Computed values

Q: What does rev-vdW-DF2 give for BH<sub>3</sub>* → BH<sub>2</sub>* + H* on Ru(10-15) precovered with 11.8 B/nm² (slab cell with a surface area of 1.35 nm²)?
A: The TS B···H distance (bond cleavage) is 2.17 Å, the ν<sub>imag</sub> of the transition state (magnitude, slab frozen) is 267 cm-1, the q<sub>Bader</sub>(ads) at the TS is -0.18 e and the ZPE correction to the forward barrier is -0.07 eV.

Q: What does r²SCAN give for oxygen vacancy near the SiO<sub>2</sub>/Ge(001) interface (d = 0.4 Å into Ge from interface 2, 2 bonded Ge neighbours) (remark: one site in one model; one charge is only metastable; the same calculation in HSE06 missed its lab check)?
A: The 0/-1 CTL with respect to the VBM of Ge is 1.47 eV and the 0/-2 CTL with respect to the VBM of Ge is 0.85 eV.

Q: What does LAK on r2SCAN geometries give for an O atom (bonded to 1 In and 3 Zn at 1.89 to 2.21 Å) in InGaZnO<sub>4</sub> quenched into the amorphous state at 3 K ps⁻¹ (no defects, quench #6) (remark: such values missed their lab check; a learned potential made the glass)?
A: The C_Q(¹⁷O) is -1.59 MHz.

Q: What does r²SCAN give for an O atom (bonded to 2 In and 2 Ga; 2.72 Å from the defect) at interstitial H (charge -1; as H on metal; nearest metals Ga at 1.6 Å, Ga at 1.8 Å, Ga at 2.9 Å, Ga at 3.1 Å and In at 3.2 Å) in a-In-Ga-O (cation ratio In:Ga = 1:2) (remark: such values missed their lab check; a learned potential made the glass; usually not the lowest form at this charge; includes a lasting rearrangement of the glass)?
A: The C_Q(¹⁷O) is 2.98 MHz and the EFG asymmetry parameter η is 0.83.

Q: What does r2SCAN+rVV10 give for oxygen-deficient monoclinic HfO<sub>2</sub> (P21/c) with La at a cation fraction of 6.25%, compensating vacancies at 1.56% of the oxygen positions and plane-by-plane dopant filling of contiguous cation planes normal to the polar cell's b axis (Hf<sub>30</sub>La<sub>2</sub>O<sub>63</sub> periodic cell, no epitaxial constraint, relaxed lattice) (remark: not checked against measurements)?
A: The ΔE relative to the polar Pca2_1 phase is -22.4 meV per formula unit.

Task: estimate the r²SCAN result for a Ga atom (bonded to 4 O; 3.84 Å from the defect) at an O vacancy (charge +2; the missing O was bonded to 1 In and 2 Ga; nearest metals Ga at 2.1 Å, Ga at 2.4 Å, In at 2.5 Å, Ga at 3.6 Å and Ga at 3.6 Å) in amorphous In-Ga oxide (In:Ga = 1:5) (remark: not checked against measurements; a learned potential made the glass; includes a lasting rearrangement of the glass; without the cell's charged background, about 0.2 eV higher per unit of positive charge; with the core hole its sign may differ).
Answer: Ga 1s BE shift (initial state only) vs. mean Ga BE of the defect-free film 0.09 eV and ΔE<sub>B</sub>(Ga 1s, initial state) with respect to the same site in the defect-free cell -0.01 eV

Q: What does PBEsol at r2SCAN's lattice give for the Te<sub>As</sub>–Be<sub>Ga</sub> complex in CuAu-type In<sub>0.5</sub>Ga<sub>0.5</sub>As (In and Ga in alternate (001) planes (the real alloy is mostly random), charge 0, Cs symmetry, local vibrational mode: the 2nd highest of 3)?
A: The vibrational wavenumber in the harmonic approximation using a cell with 64 sites and a single k point is 451 cm-1.

Q: What does r2SCAN molecular dynamics give for the recoil ejection of OSiF3 from the surface of α-cristobalite SiO2(101) with 4.9 F per nm², then modified (O replaced by 2 F: 3.7 per nm²) (single 13.1 eV recoil event, entire OSiF<sub>3</sub> fragment knocked perpendicularly away from the surface, initially held by 1 O–Si bond with its O atom 2.54 Å lower than the highest atom, lateral cell area 1.63 nm², 0 K)?
A: The spin magnetic moment within the atom-centered spheres of the OSiF<sub>3</sub> at 11.96 fs into the trajectory is 0.00 Bohr magnetons, the spin magnetic moment within the atom-centered spheres of the OSiF<sub>3</sub> at 22.94 fs into the trajectory is 0.00 Bohr magnetons, the spin magnetic moment within the atom-centered spheres of the OSiF<sub>3</sub> at 37.41 fs into the trajectory is 0.00 Bohr magnetons, the spin magnetic moment within the atom-centered spheres of the OSiF<sub>3</sub> at 53.76 fs into the trajectory is 0.00 Bohr magnetons, the spin magnetic moment within the atom-centered spheres of the OSiF<sub>3</sub> at 80.18 fs into the trajectory is 0.49 Bohr magnetons and the spin magnetic moment within the atom-centered spheres of the OSiF<sub>3</sub> at 106.7 fs into the trajectory is 0.57 Bohr magnetons.

Task: estimate the HSE result for the Ta<sub>Hf</sub>–Sc<sub>Hf</sub> complex in monoclinic HfO<sub>2</sub> (P2<sub>1</sub>/c) (charge +1, spin 1/2, about C1 symmetry, nucleus: Sc with 7 O at 2.05 to 2.31 Å, part of the defect, 2.19 Å from the atom with the most spin) (remark: transition-metal guests' couplings missed their lab check).
Answer: scandium-45 isotropic hyperfine constant -12.1 MHz and anisotropic hyperfine constant b of ⁴⁵Sc (A∥ = a + 2b) -0.30 MHz

Q: What does HSE give for the Au<sub>Zn</sub> defect in ordered Mg<sub>0.125</sub>Zn<sub>0.875</sub>Se (F-43m) (ordered alloy, Wyckoff position 4b, coordinated by 4 Se at an average distance of 2.47 Å) (remark: a charge may not be stable)?
A: The zero-phonon line (ZPL) for electron capture at q = 0 is 1.62 eV, the Franck-Condon shift d<sub>FC</sub> for capture of an electron by a center of charge 0 is 0.21 eV, the mean phonon energy ħω for electron capture at q = 0 is 24 meV, the Huang–Rhys factor S (lower bound, electron capture, q = 0) is 8.6, the classical barrier for electron capture by multiphonon emission at a center of charge 0 is 2.42 eV and the free-to-bound emission peak (radiative electron capture, initial q = 0) is 1.42 eV.

Q: What does optB88-vdW on rev-vdW-DF2 geometries give for an ordered monolayer of the alkyne C10H18 (R-C≡CH → RCC* + ½ H2, R = octyl) on clean Pt(111) (packing density 5 molecules/nm², 1 per supercell) (remark: not checked against measurements)?
A: The reaction energy per molecule relative to the uncoated surface and gas-phase molecules (negative = favorable) is -1.95 eV.

Task: estimate the DD-r2SCAN result for the V<sub>Si</sub>–Sn<sub>Ge</sub> complex in zinc-blende Si<sub>0.5</sub>Ge<sub>0.5</sub> (ordered phase of the alloy, minimum-energy defect configuration at each q) (remark: the spin is unsure; not checked against measurements).
Answer: relaxation volume ΔV<sub>rel</sub> of the 0 charge state -9.6 Å3, formation energy sensitivity to equibiaxial tensile strain in the (001) plane for the defect with charge 0, ∂E<sub>form</sub>/∂ε 68 meV/%, strain derivative of the defect formation energy for uniaxial stress along [110] (tensile strain positive), charge state 0, minimum over defect orientations -23 meV/% and dE_f/dε for uniaxial stress ∥ [110] (ε > 0 in tension, q = 0, max. over orientations) 88 meV/%

Task: estimate the harmonic transition-state theory on rev-vdW-DF2 result for the loss of one O atom from adsorbed MoOF<sub>4</sub> to the Mo(110) surface, leaving MoF<sub>4</sub>* and O*, at an oxygen precoverage of 10.7 atoms per nm² (slab cell with a surface area of 1.12 nm²) (remark: this method missed its lab check on clean surfaces' barriers; the layer has a lower arrangement that the search missed; the layer rearranges into a higher form than its reference, and a lower one may exist; may be too fast, as any rise to the separated fragments isn't counted).
Answer: log10 γ (reaction probability per gas-phase collision with the surface, no blocking by the layer, 300 °C) 0.0

Task: estimate the r2SCAN + T-matrix and Boltzmann transport result for the Al<sub>Zn</sub> defect in zinc-blende ZnTe (charge state +1, free-carrier scattering neglected, defect concentration 1 × 10²⁰ cm⁻³) (remark: this method missed its lab check on dopants that give free carriers).
Answer: LTC at room temperature with the defect modelled solely by its mass difference ΔM 17.2 W m-1 K-1

Task: estimate the r2SCAN with semicore states result for an O atom (bonded to 2 Ga and 2 Zn at 1.87 to 2.13 Å) in a-Ga-Zn-O (cation ratio Ga:Zn = 1:2) (no defects, quench #4) (remark: such values missed their lab check; a learned potential made the glass).
Answer: C_Q(¹⁷O) -1.42 MHz

Q: What does r2SCAN+rVV10 give for monolayer CuAlP<sub>2</sub>Se<sub>6</sub> with a CuInP<sub>2</sub>S<sub>6</sub>-type structure (second-lowest form kept from a search in a 1×2 cell, on the polar form's lattice, space group P21) (remark: not checked against measurements; only roughly relaxed, and may have returned to the polar or another known form)?
A: The E<sub>rel</sub> (reference: polar phase) is 3 meV per 10-atom cell, the size of the electrostatic potential jump across it is 0.00 V and the thickness between the outermost atomic planes is 3.78 Å.

Task: estimate the r2SCAN+rVV10 result for a neutral P atom on N's site in InN(0001)-(2×2)-In_ad, clean surface (in-plane supercell area 1.30 nm²) (remark: its electronic state is in doubt).
Answer: mean distance from P in the second atomic layer to its bonded host neighbours 2.51 Å

Q: What does r²SCAN give for a Zn atom (bonded to 3 O; to 4 O without the defect; 2.70 Å from the defect) at an O vacancy holding one H (charge -1; as H on metal; the missing O was bonded to 1 In, 1 Ga and 2 Zn; nearest metals Ga at 1.8 Å, Zn at 2.1 Å, In at 2.4 Å, Zn at 2.7 Å and Ga at 3.2 Å) in In-Ga-Zn oxide (amorphous, 3:2:1 metal atomic ratio) (remark: not checked against measurements; a learned potential made the glass; it may ionize in a larger cell; metals trap two of the electrons, and in HSE06 such forms are almost never as stable as charge +1; without the cell's charged background, about 0.2 eV higher per unit of positive charge; with the core hole its sign may differ)?
A: The Zn 1s BE shift (initial state only) vs. mean Zn BE of the defect-free film is 0.65 eV and the ΔE<sub>B</sub>(Zn 1s, initial state) with respect to the same site in the defect-free cell is 0.75 eV.

Q: What does r²SCAN give for C trapped at a vacancy of Si in Pd2Si (P-62m) (the lowest of the inequivalent Si sites, C next to 6 Pd) (remark: rough, from a coarse k-mesh)?
A: The relaxation volume is -3.4 Å3.

Task: estimate the DD-r2SCAN result for Si on Hf's site in HfSiO4 (I41/amd) (net spin 2 μB at charge +2 and 1 μB at charge +1) (remark: the same atoms are lower as another defect).
Answer: (2+/+) double donor level above the valence band 1.16 eV and (2+/+) double donor level below the conduction band 7.43 eV

Task: estimate the rev-vdW-DF2 result for the elementary step Al(CH3)2ClF* + RuF4* → Ru(CH3)F4* + Al(CH3)ClF* on Al/Ru-terminated RuAl(110) (remark: this method puts whole depositions too far uphill; an adsorbate has partly split).
Answer: ΔE<sub>rxn</sub> (species adsorbed separately) -0.13 eV

Q: What does r2SCAN-D4//ωB97X-D3(BJ) give for the reactant complex of the gas-phase reaction Ru(acac)2(CO)2 + C6H5OH → Ru(OC6H5)(acac)(CO)2 + Hacac (singlet; second reactant: a molecular model of a phenolic hydroxyl; surface modeled: an oxidised carbon mask, or a resist; Hacac: acetylacetone (enol), acac: acetylacetonate) (remark: not checked against measurements)?
A: The ΔH(298 K) relative to separated reactants is -46.1 kJ mol⁻¹.

Q: What does HSE06 on r2SCAN geometries give for a Zn atom (bonded to 4 O; 3.43 Å from the defect) at an O vacancy holding one H (charge -1; as H on metal; the missing O was bonded to 1 In, 1 Ga and 1 Zn; nearest metals Zn at 1.5 Å, Ga at 1.8 Å, In at 2.0 Å, Ga at 2.7 Å and Zn at 3.5 Å) in In-Ga-Zn oxide (amorphous, 2:1:1 metal atomic ratio) (remark: such values missed their lab check; a learned potential made the glass; the structure isn't a minimum in HSE06; it may ionize in a larger cell; metals trap two of the electrons, and in HSE06 such forms are almost never as stable as charge +1)?
A: The ⁶⁷Zn NMR quadrupolar coupling parameter C_Q is -22.7 MHz.

Q: What does HSE06 on r2SCAN geometries give for an O atom (bonded to 2 In and 2 Zn; 2.85 Å from the defect) (the higher in coupling of 2 such) at an O vacancy with two H 4.1 and 4.2 Å away (charge 0; as two H on metals; the missing O was bonded to 4 In; the metals nearest to the vacant site are In at 2.3 Å, In at 2.6 Å, In at 2.6 Å, In at 2.8 Å and Zn at 3.0 Å) in amorphous In-Zn oxide (In:Zn = 1:2) (remark: such values missed their lab check; a learned potential made the glass)?
A: The C_Q(¹⁷O) is 3.12 MHz.

Task: estimate the LAK on r2SCAN geometries result for heavily Ge-doped InAlP<sub>2</sub> (P-4m2) with 6.25% substitution on the In sublattice (6.8×10²⁰ cm⁻³) (non-SOC calculation, ordered alloy host at its undoped r2SCAN lattice constants, periodic neutral impurity array) (remark: not checked against measurements).
Answer: magnetic moment per impurity atom 1 Bohr magnetons, on-site magnetic moment of germanium 0.20 Bohr magnetons and magnetic moment on the ligands of Ge 0.29 Bohr magnetons

Task: estimate the r2SCAN on HSE06 geometries result for In on Ge's site next to a vacancy of Ge in diamond-cubic Ge (Fd-3m) (at the measured lattice, charge 0, spin 1/2, about C2h symmetry, nucleus: Ge with 4 Ge at 2.45 to 2.46 Å, 8.22 Å from the atom with the most spin, mean of 2 alike) (remark: probably depends on the cell's size; sensitive to the k-mesh).
Answer: Voronoi atomic spin population ρ 0.005 electrons

Q: What does RPBE at r2SCAN's lattice give for the O<sub>i</sub>–O<sub>i</sub> complex in monoclinic ZrO<sub>2</sub> (P2<sub>1</sub>/c) (charge +1, at a 3-fold site of O, C1 symmetry, local vibrational mode: the 2nd highest of 2, mainly a stretch of O-O) (remark: its lab check passed, but had no case like this)?
A: The harmonic wavenumber is 891 cm-1.

Task: estimate the r2SCAN with semicore states result for a Zn atom (bonded to 5 O at 1.95 to 2.29 Å) in In-Ga-Zn oxide (amorphous, 5:1:6 metal atomic ratio) (no defects, quench #7) (remark: such values missed their lab check; a learned potential made the glass).
Answer: ⁶⁷Zn NMR quadrupolar coupling parameter C_Q -27.0 MHz

Task: estimate the BEEF-vdW on rev-vdW-DF2 geometries result for an ordered monolayer of the carboxylic acid C13H26O2 (R-COOH → RCOO* + H*, R = dodecyl, H* on a surface anion) on bare MgO(100) (remark: this kind of calculation missed its lab check).
Answer: packing density with the lowest energy per molecule among 3.25, 3.79 and 4.55 4.55 molecules/nm²

Task: estimate the r²SCAN result for an O atom (bonded to 3 In; 2.76 Å from the defect) at an O vacancy with one H 2.6 Å away (charge -1; as H on metal; the missing O was bonded to 3 In; the metals nearest to the vacant site are In at 1.6 Å, In at 2.2 Å, In at 2.5 Å, In at 2.8 Å and Ga at 3.0 Å) in a-In-Ga-O (cation ratio In:Ga = 3:1) (remark: such values missed their lab check; a learned potential made the glass; it may ionize in a larger cell; metals trap two of the electrons, and in HSE06 such forms are almost never as stable as charge +1).
Answer: C_Q(¹⁷O) 5.32 MHz and EFG asymmetry parameter η 0.35

Q: What does r2SCAN+rVV10 give for the Pt<sub>As</sub> defect in monoclinic As<sub>2</sub>Se<sub>3</sub> (4e Wyckoff site, 3 Se neighbours, mean distance 2.42 Å)?
A: The nearest-neighbour Pt–Se distance, charge state -3 is 2.40 Å and the Pt displacement from the ideal lattice site, charge state -3 is 1.22 Å.

Q: What does RPBE//r2SCAN+rVV10 give for the removal of one surface atom as SnBr4(g) on initially bare rutile SnO2(110), after replacing 7.0 O per nm² by 2 Br each (1.29 nm² cell) (remark: not checked against measurements; a rebuilt layer, which a real surface needn't reach; an upper bound; sensitive to the slab's thickness)?
A: The ΔE<sub>rem</sub> (minimum over sites found, any ligands supplied by the surface) is 0.33 eV.